{"compound": "CoNi3Si8", "space_group": "Pm-3m", "system": "neutral Co self-interstitial, 24-atom cell", "method": "MS2", "DOS within ~0.4 eV of E_F [states/eV per atom]": 0.198}
{"compound": "rock-salt SiC", "space_group": "Fm-3m", "method": "PBE", "remark": "doubtful", "DOS within ~0.4 eV of E_F [states/eV per atom]": 0.136}
{"compound": "TaMoS2Se2", "space_group": "P3m1", "system": "As substituting for S (next to 3 Ta), 1 in 8", "method": "LDA", "DOS within ~0.4 eV of E_F [states/eV per atom]": 0.381}
{"compound": "C3Ge2Si3Sn2", "space_group": "R3m", "system": "In-on-Ge substitution (site 2 of 2), 25% In", "method": "PBEsol", "DOS within ~0.4 eV of E_F [states/eV per atom]": 0.133}
{"compound": "Cu2Sb2Sr", "space_group": "Cmme", "method": "r²SCAN", "DOS within ~0.4 eV of E_F [states/eV per atom]": 0.275}
{"compound": "AgAl6", "space_group": "C2/m", "method": "LDA", "DOS within ~0.4 eV of E_F [states/eV per atom]": 0.394}
{"compound": "Ag3Cu4Al3", "space_group": "P3m1", "method": "TPSS", "DOS within ~0.4 eV of E_F [states/eV per atom]": 0.244}
{"compound": "As3Hf2Si", "space_group": "P-4m2", "system": "Pb-on-As substitution (8-fold site), 1 in 12", "method": "r²SCAN", "DOS within ~0.4 eV of E_F [states/eV per atom]": 0.287}
{"compound": "Co4Fe7Ni3", "space_group": "P4/mmm", "system": "Cu-on-Fe substitution (site 3 of 4), 7.14% Cu", "method": "r²SCAN", "DOS within ~0.4 eV of E_F [states/eV per atom]": 0.695, "spin polarization near E_F [%]": -61.23, "total magnetic moment per cell [Bohr magnetons]": 57.44, "highest spin moment of any atom [Bohr magnetons]": 3.081}
{"compound": "NbSSe3W", "space_group": "P3m1", "system": "Bi-on-Se substitution (site 2 of 3), 16.7% Bi", "method": "LDA", "remark": "doubtful", "DOS within ~0.4 eV of E_F [states/eV per atom]": 0.527}
{"compound": "AlHf2Zr", "space_group": "Pmm2", "method": "LDA", "DOS within ~0.4 eV of E_F [states/eV per atom]": 0.933}
{"compound": "MoNbS2Se2", "space_group": "P3m1", "system": "under -0.8% of biaxial strain in the (0001) plane", "method": "GFN1-xTB (tight binding)", "DOS within ~0.4 eV of E_F [states/eV per atom]": 0.509}